rigid-ion Morse (force field) run on (001)-oriented orthorhombic perovskite scandium orthoaluminate surface, 7.5 Å slab finished: specific surface energy = 2.26 J/m^2
DFT (PBE) run on PdSn [Pnma], (010) surface, 5.9 Å film (remark: doubtful: it includes the strain energy of another functional's geometry) finished: specific surface energy = 1.04 J/m^2
DFT (PBEsol) run on Sc2InGaO6 [R3], neutral native Sc interstitial (Sc_i), 40-atom simulation cell, with respect to the elemental phases finished: defect formation enthalpy ΔHf = 1.06 eV
AM05 run on TiFe3Co2 [Cmmm] (remark: doubtful) finished: near-Fermi-level density of states (DOS, window half-width ≈ 0.2 eV) = 0.796 states/eV per atom, spin polarization P close to the Fermi level = -39.14 %, largest on-site spin moment = 2.380 μ_B